Simulation summary

[GGA-PBEsol] Ni2YSiGe (P4/nmm, #129), (1+1) SL: electronic density of states near the Fermi level (within about 0.4 eV) = 0.531 states/eV per atom, GH = 63.39 GPa, isotropic Young's modulus in the Voigt–Reuss–Hill (VRH) scheme = 166.1 GPa, elastic constant C11 = 238.4 GPa, elastic constant C12 = 72.03 GPa, elastic constant C13 = 118.8 GPa
[HISS+SOC] ScSeF (P4/nmm, #129): mh* (harmonic average over directions) = 0.412 m₀
[TPSSh] AlLaTe2 (Pm, #6): computed Eg = 0.78 eV
[r²SCAN] CdZnSb2P2 (Pm, #6), (1+1) SL: formation enthalpy = 0.20 eV atom⁻¹